1. Zr4CO in P2/m, neutral C interstitial, 24-atom cell, from the pure elements: PBEsol defect formation enthalpy ΔHf -1.92 eV